{"formula": "SnCl2 + Cl⁺ + 2e⁻ channel in the electron ionization of gas-phase SnCl3", "xc": "PBE0-D3(BJ)//ωB97X-D3(BJ)", "remark": "not checked against measurements", "minimum energy thermochemically required for the reaction at 0 K [eV]": 14.88}
{"formula": "gas-phase ion-pair formation e⁻ + MoO2(acac) → MoO2⁺ + acac⁻ + e⁻", "case": "acac: acetylacetonato", "xc": "r2SCAN-D4//ωB97X-D3(BJ)", "remark": "not checked against measurements", "minimum energy thermochemically required for the reaction at 0 K [eV]": 11.10}